First-principles data

Q: What does r2SCAN+rVV10 give for Sr₅GeSb₂ (space group Pnma, orthorhombic)?
A: The magnitude of the Sb quadrupole coupling constant is 61.4 MHz and the highest-frequency Sb NQR line is 16.4 MHz.

Q: What does r2SCAN give for Ba₂SrPd₄Sn₃ (space group P4̄m2, tetragonal)?
A: The magnitude of the Sr quadrupole coupling constant is 77.9 MHz and the highest-frequency Sr NQR line is 13.0 MHz.

Q: What does r2SCAN give for Na₂MgB₄N₄H₂₀ (space group I4₁/a, tetragonal)?
A: The magnitude of the Mg quadrupole coupling constant is 2.01 MHz, the highest-frequency Mg NQR line is 0.604 MHz, the EFG tensor eigenvalue V_zz for B is 0.70 ×10²¹ V/m², the B quadrupolar asymmetry parameter η_Q is 0.24, the magnitude of the B quadrupole coupling constant is 0.683 MHz and the highest-frequency B NQR line is 0.345 MHz.

Task: estimate the r2SCAN+rVV10 result for BiBr2F (space group Immm).
Answer: magnitude of the Br quadrupole coupling constant 166 MHz, highest-frequency Br NQR line 83.0 MHz, EFG tensor eigenvalue V_zz for F 10.8 ×10²¹ V/m² and F quadrupolar asymmetry parameter η_Q 0.00

Task: estimate the r2SCAN result for TaCuSi₂ (space group P4/nmm, tetragonal).
Answer: magnitude of the Cu quadrupole coupling constant 11.0 MHz and highest-frequency Cu NQR line 5.52 MHz

Task: estimate the r2SCAN result for CaBeB₁₄ (space group Imma, orthorhombic).
Answer: magnitude of the Be quadrupole coupling constant 0.863 MHz and highest-frequency Be NQR line 0.480 MHz

Task: estimate the r2SCAN result for Ta₄NiAs (space group I422, tetragonal).
Answer: magnitude of the Ni quadrupole coupling constant 18.2 MHz, highest-frequency Ni NQR line 9.08 MHz, EFG tensor eigenvalue V_zz for As 6.08 ×10²¹ V/m², As quadrupolar asymmetry parameter η_Q 0.00, magnitude of the As quadrupole coupling constant 45.7 MHz and highest-frequency As NQR line 22.9 MHz

Task: estimate the r2SCAN result for Ba₈SrCa₂ (space group C2/m, monoclinic).
Answer: magnitude of the Ca quadrupole coupling constant 0.515 MHz and highest-frequency Ca NQR line 0.110 MHz

Task: estimate the r2SCAN result for Mg₂MnAl₃S₈ (space group R3̄m, rhombohedral).
Answer: magnitude of the Mn quadrupole coupling constant 5.87 MHz, highest-frequency Mn NQR line 1.76 MHz, EFG tensor eigenvalue V_zz for Al -0.28 ×10²¹ V/m², Al quadrupolar asymmetry parameter η_Q 0.97, magnitude of the Al quadrupole coupling constant 1.01 MHz and highest-frequency Al NQR line 0.268 MHz

Task: estimate the r2SCAN+rVV10 result for KInSiS₄ (space group Cmcm, orthorhombic).
Answer: magnitude of the In quadrupole coupling constant 118 MHz, highest-frequency In NQR line 19.6 MHz, EFG tensor eigenvalue V_zz for Si -0.38 ×10²¹ V/m² and Si quadrupolar asymmetry parameter η_Q 0.81

Q: What does r2SCAN give for Ba₅In₃Ga₂Sn (space group P6̄m2, hexagonal)?
A: The magnitude of the Ga quadrupole coupling constant is 7.81 MHz, the highest-frequency Ga NQR line is 3.91 MHz, the EFG tensor eigenvalue V_zz for Sn is -1.83 ×10²¹ V/m² and the Sn quadrupolar asymmetry parameter η_Q is 0.00.

Task: estimate the r2SCAN+rVV10 result for Y₅GaBi₂ (space group Pnma, orthorhombic).
Answer: magnitude of the Bi quadrupole coupling constant 118 MHz and highest-frequency Bi NQR line 19.0 MHz

Q: What does r2SCAN give for La₅As₂O₁₀Br (space group C2/m, monoclinic)?
A: The magnitude of the Br quadrupole coupling constant is 57.9 MHz and the highest-frequency Br NQR line is 31.4 MHz.

Task: estimate the r2SCAN result for ZrPt₆In (space group P4/mmm, tetragonal).
Answer: magnitude of the In quadrupole coupling constant 30.6 MHz and highest-frequency In NQR line 5.10 MHz

Task: estimate the r2SCAN result for SrLaRu₂O₆ (space group Pmn2₁, orthorhombic).
Answer: magnitude of the La quadrupole coupling constant 48.7 MHz, highest-frequency La NQR line 9.78 MHz, EFG tensor eigenvalue V_zz for Ru -2.23 ×10²¹ V/m², Ru quadrupolar asymmetry parameter η_Q 0.97, magnitude of the Ru quadrupole coupling constant 24.8 MHz and highest-frequency Ru NQR line 6.59 MHz

Task: estimate the r2SCAN result for ordered Zr₀.₅Ti₀.₅Zn₂ (space group Pmmm, orthorhombic).
Answer: magnitude of the Ti quadrupole coupling constant 34.9 MHz and highest-frequency Ti NQR line 7.48 MHz

Q: What does r2SCAN give for SmPd₂Al₃ (space group P6/mmm, hexagonal)?
A: The magnitude of the Al quadrupole coupling constant is 6.82 MHz and the highest-frequency Al NQR line is 1.97 MHz.

Task: estimate the r2SCAN+rVV10 result for RbCu₂I₃ (space group Pnma, orthorhombic).
Answer: magnitude of the Cu quadrupole coupling constant 8.82 MHz and highest-frequency Cu NQR line 4.80 MHz

Q: What does r2SCAN give for ScGaGe (space group Cmcm, orthorhombic)?
A: The magnitude of the Ga quadrupole coupling constant is 5.44 MHz, the highest-frequency Ga NQR line is 2.83 MHz, the EFG tensor eigenvalue V_zz for Ge is 12.6 ×10²¹ V/m², the Ge quadrupolar asymmetry parameter η_Q is 0.86, the magnitude of the Ge quadrupole coupling constant is 59.9 MHz and the highest-frequency Ge NQR line is 9.36 MHz.

Task: estimate the r2SCAN+rVV10 result for (C₆H₁₀O₄N₂)Cl₂ (space group P1̄, triclinic).
Answer: magnitude of the Cl quadrupole coupling constant 4.49 MHz and highest-frequency Cl NQR line 2.45 MHz

Q: What does r2SCAN+rVV10 give for Na₂CaIrCl₈ (space group P2/m, monoclinic)?
A: The magnitude of the Ca quadrupole coupling constant is 4.89 MHz and the highest-frequency Ca NQR line is 0.986 MHz.

Task: estimate the r2SCAN+rVV10 result for NH₄TlCl₄ (space group I4₁/a, tetragonal).
Answer: magnitude of the Cl quadrupole coupling constant 40.2 MHz and highest-frequency Cl NQR line 20.1 MHz

Task: estimate the r2SCAN result for CaCo2Ga (space group R-3m).
Answer: magnitude of the Co quadrupole coupling constant 21.6 MHz, highest-frequency Co NQR line 4.64 MHz, EFG tensor eigenvalue V_zz for Ga 15.2 ×10²¹ V/m², Ga quadrupolar asymmetry parameter η_Q 0.00, magnitude of the Ga quadrupole coupling constant 62.8 MHz and highest-frequency Ga NQR line 31.4 MHz

Task: estimate the r2SCAN result for Ca₃ScRhO₆ (space group R3̄c, rhombohedral).
Answer: magnitude of the O quadrupole coupling constant 4.38 MHz and highest-frequency O NQR line 1.31 MHz

Q: What does r2SCAN+U give for cerium oxychloride (space group P4/nmm, tetragonal)?
A: The magnitude of the Cl quadrupole coupling constant is 1.42 MHz and the highest-frequency Cl NQR line is 0.746 MHz.

Q: What does r2SCAN give for Ti₄MnN₂ (space group Cmcm, orthorhombic)?
A: The magnitude of the N quadrupole coupling constant is 0.146 MHz and the highest-frequency N NQR line is 0.142 MHz.

Task: estimate the r2SCAN result for MgRuSi4 (space group I4/mcm).
Answer: magnitude of the Ru quadrupole coupling constant 22.9 MHz, highest-frequency Ru NQR line 6.88 MHz, EFG tensor eigenvalue V_zz for Si 2.19 ×10²¹ V/m² and Si quadrupolar asymmetry parameter η_Q 0.53

Q: What does r2SCAN give for HfZrZn (space group Fmmm, orthorhombic)?
A: The magnitude of the Zr quadrupole coupling constant is 29.8 MHz, the highest-frequency Zr NQR line is 7.87 MHz, the EFG tensor eigenvalue V_zz for Zn is 4.93 ×10²¹ V/m², the Zn quadrupolar asymmetry parameter η_Q is 0.16, the magnitude of the Zn quadrupole coupling constant is 14.5 MHz and the highest-frequency Zn NQR line is 4.34 MHz.

Task: estimate the r2SCAN+rVV10 result for Rb₃CuSe₂ (space group R3̄c, rhombohedral).
Answer: magnitude of the Cu quadrupole coupling constant 50.8 MHz, highest-frequency Cu NQR line 25.4 MHz, EFG tensor eigenvalue V_zz for Se 9.65 ×10²¹ V/m² and Se quadrupolar asymmetry parameter η_Q 0.00

Task: estimate the r2SCAN result for La₂Co₂Ni₁₅ (space group R3̄m, rhombohedral).
Answer: magnitude of the Co quadrupole coupling constant 2.39 MHz and highest-frequency Co NQR line 0.512 MHz

Q: What does r2SCAN give for Sc2CoNi (space group Amm2)?
A: The magnitude of the Ni quadrupole coupling constant is 8.70 MHz and the highest-frequency Ni NQR line is 4.37 MHz.

Task: estimate the r2SCAN+U result for MnSO4 (space group Pnma).
Answer: magnitude of the S quadrupole coupling constant 1.54 MHz and highest-frequency S NQR line 0.780 MHz